Q: What does r2SCAN+rVV10 give for the reaction Al* + NH3(g) → Al(NH3)* at a top Al atom (originally bonded to 4 F and 2 O) on a-AlOF (in a rebuilt form of the surface, 1.39 nm² cell) (remark: not checked against measurements; a state may be metastable; one site of one small amorphous model)?
A: The reaction energy of the ligand's uptake is -1.30 eV.

Q: What does HSE06-D3//r2SCAN+rVV10 give for N2O/hydroxylated wz-ZnO(0001) with a bridging OH coverage of 5.6 nm⁻² (coverage 0.92 per nm², intact) (remark: not checked against measurements; the slab has an unscreened polarization field)?
A: The ΔE_ads (negative means binding) is -0.27 eV.

Task: estimate the one-shot HSE06 on r2SCAN+rVV10 orbitals and geometries result for a free-standing (100) film of 8 cation layers cut from tetragonal (P42/nmc) Hf0.5Zr0.5O2 (indexed on a 3.6 × 3.6 × 5.2 Å cell, Hf and Zr in alternate planes, with 3 H2O taken up on each face per 37 Å² cell) (remark: not checked against measurements; it may have no barrier to the lower form; only metastable).
Answer: total energy referenced to the bulk monoclinic (P21/c) crystal and isolated H2O molecules at T = 0 K 72.8 meV per cation

Q: What does DFT (r2SCAN) give for the vacancy–H complex (V_Si–H_i) in α-quartz SiO2 (charge +1, C1 symmetry, local vibrational mode: the 3rd highest of 3 found about its light atoms, in a phonon gap) (remark: its lab check passed, but had no case like this; further local modes may be missing; may depend on the cell's size and k-points)?
A: The ν_harm is 972 cm-1 and the wavenumber ν̃ in the harmonic approximation for ²H on the defect's H site is 954 cm-1.

Task: estimate the harmonic transition-state theory on r2SCAN+rVV10//rev-vdW-DF2 result for the reaction cyclo[CH(CH2CH3)CH2CH2CH2CH2]* → cyclo[C(CH2CH3)CH2CH2CH2CH2]* + H* on Ru(0001) (remark: the same calculation in rev-vdW-DF2 missed its lab check on barriers).
Answer: log10 kf(200 °C) in s⁻¹ 5.4, log10 kf(300 °C) in s⁻¹ 6.6, log10 kf(400 °C) in s⁻¹ 7.5, 300 °C reverse rate constant per site at unit coverages, log10(k/s⁻¹) 5.8 and log10 γ at 300 °C, γ = reaction probability per gas-surface collision -0.8

Q: What does CCSD(T)//ωB97X-D3(BJ) give for O⁻ formation from gas-phase AuO by electron attachment with loss of atomic Au (remark: not checked against measurements; includes a large, rough spin-orbit shift)?
A: The thermochemical reaction threshold ΔE(0 K) is 0.79 eV.

Task: estimate the ωB97M-V//ωB97X-D3(BJ) result for the gas-phase dissociation Co(MeCp)(CO)⁻ → Co(MeCp)⁻ + CO (remark: not checked against measurements; spin-contaminated).
Answer: energy of dissociation at 0 K 1.97 eV

Task: estimate the DFT (r2SCAN) result for Mo-site Cu in MoC (space group P-6m2) (rich limits set by the pure elements or spontaneous vacancies, ignoring other compounds) (remark: not checked against measurements).
Answer: dissolution energy of Cu from bulk Cu (Mo-rich) 4.16 eV and dissolution energy of Cu from bulk Cu (C-rich) 3.73 eV

Task: estimate the rev-vdW-DF2 result for dissociation of adsorbed CH3CH(CH3)NH into CH3CH(CH3)N* and H* on Si-terminated NiSi2(111).
Answer: N-H bond length in the transition state (breaking bond) 1.60 angstrom, imaginary frequency of the transition state (magnitude, rigid slab) 1168 cm-1, net Bader charge on the adsorbate in the activated complex -1.21 e and ΔZPE‡ (forward) -0.18 eV

Q: What does harmonic transition-state theory on RPBE//rev-vdW-DF2 give for CCHCHCCO* → CCHCHC* + CO* on Rh(211)?
A: The log10 kf(200 °C) in s⁻¹ is 6.5, the log10 kf(300 °C) in s⁻¹ is 7.7, the log10 kf(400 °C) in s⁻¹ is 8.5 and the 300 °C reverse rate constant per site at unit coverages, log10(k/s⁻¹) is -2.0.

Q: What does r2SCAN molecular dynamics give for the recoil ejection of Cl from the surface of initially bare monoclinic HfO2(-111), then modified (O replaced by 2 Cl: 0.8 per nm²) (kick along the outward normal to the Cl atom, which has 2 Cl-Hf bonds to the surface and lies 0.20 Å below the highest atom, 1.31 nm² cell at 0 K) (remark: not checked against measurements; the fragment may still share charge with the slab where its flight was stopped)?
A: The estimated residual outward kinetic energy of Cl after escape, for a recoil energy of 6.731 eV is 0.35 eV.

Q: What does ωB97M-V//PBE0-D3(BJ) give for the gas-phase reaction Bi(NiPr2)3 → Bi(NHiPr)(NiPr2)2 + propene (remark: not checked against measurements)?
A: The single-step enthalpy barrier at 298 K is 237.0 kJ mol⁻¹, the one-step activation free energy at 298 K and 1 bar is 237 kJ mol⁻¹, the one-step activation free energy at 500 K and 1 bar is 236 kJ mol⁻¹ and the one-step activation free energy at 700 K and 1 bar is 236 kJ mol⁻¹.

Q: What does HSE06 on r2SCAN geometries give for an O vacancy holding one H (charge 0; as H on metal; the missing O was bonded to 2 In and 1 Zn; nearest metals Zn at 1.7 Å, In at 2.3 Å, In at 2.4 Å, Ga at 3.2 Å and Ga at 3.7 Å) in amorphous InGaZnO4 of low density (4.75 g/cm³) (remark: not checked against measurements; a learned potential made the glass; this form is never the stable one in HSE06)?
A: The In, Ga and H hyperfine-induced ESR width (SD of the full spectrum about its centre) is 518.9 mT, the second-moment width √M2 of the full In, Ga and H ESR hyperfine envelope omitting the nucleus with the largest share of M2 is 32.9 mT and the participation ratio (PR) of the spin density as a fraction of a roughly 170-atom cell is 0.029.

Task: estimate the B2GP-PLYP-D3(BJ)//ωB97X-D3(BJ) result for the gas-phase dissociative electron attachment e⁻ + OsCp → Os⁻ + Cp (remark: not checked against measurements; a structure keeps a stray imaginary mode).
Answer: thermochemical reaction threshold ΔE(0 K) 2.73 eV

Task: estimate the DFT (LDA) result for a rutile TiO2 supercell (8 formula units) with 5 Zr substituting for Ti (one quasi-random cell, stress-free, space group Imm2, the ideal rutile cell's axes a ≤ b) (remark: not checked against measurements; undoped rutile TiO2 comes out much too soft; includes local shifts around the defects).
Answer: mean polar displacement Δ_Ti along a 0.100 angstrom, average Ti polar off-centering along b 0.100 angstrom and c component of the average Ti polar displacement 0.000 angstrom

Task: estimate the DD-r2SCAN result for Si-site Mo in 4H-SiC (on the quasi-cubic site of Si, net spin 2 μB at charge 0 and 3 μB at charge -1) (remark: the spin is unsure; such values missed their lab check).
Answer: E_rel (q = 0, from the q = -1 geometry) 0.34 eV, Huang–Rhys factor S for relaxation in charge state 0 from the geometry of charge state -1 5.0, 1D effective phonon energy ħΩ, charge 0, 0/-1 CCD 58 meV, E_rel (q = -1, from the q = 0 geometry) 0.28 eV, Huang–Rhys factor S for relaxation in charge state -1 from the geometry of charge state 0 4.5 and 1D effective phonon energy ħΩ, charge -1, 0/-1 CCD 52 meV

Q: What does PBEsol ΔSCF on r2SCAN+rVV10 geometries give for an F atom (bonded to 2 Al of the surface; one of 2 alike) of reacted F2 (split into 2 × F (on Al)) on clean NiAl(110) surface (coverage 1.08 per nm²) (remark: not checked against measurements; other products may be lower)?
A: The F 1s XPS chemical shift referenced to F bonded to F in gas-phase F2, with the work function of the surface without adsorbate added is -7.05 eV.

Q: What does r2SCAN + Boltzmann transport with a constant mean free path give for YCu2Ge2 (space group I4/mmm) (r2SCAN structure) (remark: this method missed its lab check)?
A: The apparent carrier conc. n_Hall at 295 K (from magnitude of avg. RH) is 1.81 ×10²² cm⁻³ and the μH/λ at 295 K (mean free path λ in nm) is 1.93 cm² V⁻¹ s⁻¹.

Task: estimate the r2SCAN with half a core hole result for an O atom (neighbours Ga at 1.85 Å (which has 4 O), Zn at 1.87 Å (3 O), Zn at 2.00 Å (5 O)) in non-crystalline In–Ga–Zn oxide with [In]:[Ga]:[Zn] = 2:1:1 (defect-free, quenched sample 2, 1 eV broadening, energy scale calibrated to ZnO's measured peak) (remark: not checked against measurements; a learned potential made the glass).
Answer: absolute height of the 1st of 4 peaks in the oxygen K-edge absorption spectrum 0.78 Mb, peak absorption cross section at the oxygen K edge (2nd peak out of 4) 0.97 Mb, oxygen K-edge X-ray absorption cross section at peak 3 of 4 1.01 Mb and absolute height of the 4th of 4 oxygen K-edge XAS peaks 0.78 Mb

Q: What does HSE06 on r2SCAN geometries give for an O atom (bonded to 2 In and 1 Zn; to 2 In and 2 Zn without the defect; 2.21 Å from the defect) at an O vacancy (charge +2; the missing O was bonded to 1 In and 3 Zn; nearest metals In at 2.1 Å, Zn at 2.3 Å, Zn at 2.5 Å, Zn at 2.8 Å and Ga at 3.4 Å) in non-crystalline In–Ga–Zn oxide with [In]:[Ga]:[Zn] = 1:1:2 (remark: such values missed their lab check; a learned potential made the glass; the sign means little, as η is near 1)?
A: The ¹⁷O quadrupole coupling constant (C_Q) is -3.80 MHz.

Q: What does PBEsol ΔSCF on r2SCAN+rVV10 geometries give for a C atom (bonded to O and 2 C, and to N of the surface) of intact adsorbed hexafluoroacetylacetone (enol) on β-Si3N4(0001) surface with 6.0 NH2 and 6.0 NH groups per nm² (coverage 0.67 per nm²) (remark: its lab check passed, but had no case like this; at best metastable, as a reacted form is lower)?
A: The C 1s core-level binding energy (CLBE, from the surface's pre-adsorption vacuum level, aligned to one measured peak) is 291.94 eV.

Task: estimate the ωB97X-D3(BJ) result for the gas-phase reaction HN(CH3)2 + Si(CH3)(OSiH3)3 → CH4 + Si(OSiH3)3(N(CH3)2) (second reactant: a molecular model of a methyl; surface modeled: a low-k organosilicate).
Answer: first reactant's reacting H–N bond length 1.01 angstrom, Mayer bond order of the first reactant's reacting hydrogen–nitrogen bond 0.98, bond distance d(Si–C) (reactant 2, reacting bond) 1.84 angstrom, Mayer bond order (MBO) of the reactive Si–C bond in the second reactant 1.22 and Si Hirshfeld charge (reaction site, second reactant) 0.57 e

Q: What does DFT (LDA) give for antipolar Pbca HfO2 co-doped with 12.5% Gd and 6.25% Ti on the cation sublattice and charge-compensated by 3.12% vacancies on the O sublattice (stress-free, one quasi-random Hf26Gd4Ti2O62 cell) (remark: not checked against measurements)?
A: The shortest edge length of the pseudo-cubic unit cell is 4.990 angstrom, the intermediate axis length of the pseudocubic unit cell is 5.066 angstrom and the length of the longest pseudocubic cell edge is 5.171 angstrom.

Task: estimate the PBE0-D3(BJ) result for the gas-phase reaction Cu(triaz) → Cu + triaz (triaz: 1,3-diisopropyltriazenido) (remark: not checked against measurements).
Answer: bond strength as the dissociation enthalpy at T = 298 K 241.3 kJ mol⁻¹ and ΔS of reaction at T = 298 K and p = 1 bar 137 J/(mol K)